DFT results

## monoclinic In<sub>3</sub>Ga<sub>2</sub>P<sub>3</sub>As<sub>2</sub> in Cm, No. 8
DFT (PBE) results
volume: 25.2 Å³/atom

## cubic ScRh<sub>3</sub>B in Pm-3m, No. 221, neutral scandium vacancy, calculated in a cell of 40 atoms
DFT (PBE) results
mean outward shift of the defect site's first shell of neighbours: 0.033 Å
largest shift of a host atom: 0.033 Å

## orthorhombic FeTeS in Pmn2<sub>1</sub>, No. 31, (100)-oriented surface, 3.6 Å thick film
AM05 results
remark: doubtful
work function: 4.82 eV

## hexagonal Ca<sub>3</sub>Ag<sub>3</sub>As<sub>2</sub>P in P-62m, No. 189
RPBE results
volume: 22.3 Å³/atom

## diamond cubic elemental silicon in Fd-3m, No. 227, substitutional arsenic atom, on 1 of 32 sublattice sites
revPBE results
substitution energy: 0.52 eV

## wolframite-type scandium orthotantalate, (001)-oriented surface, 10.2 Å thick film
DFT (PBEsol) results
electron affinity: 3.45 eV

## tetragonal Zn<sub>8</sub>SeS<sub>3</sub>Te<sub>4</sub> in I-4m2, No. 119
PET-OMAD-S (machine-learned potential) results
bulk modulus: 58 GPa

## SnHf<sub>2</sub>Se<sub>6</sub>, atomically thin sheet
DFT (PBE) results
ionization potential: 5.95 eV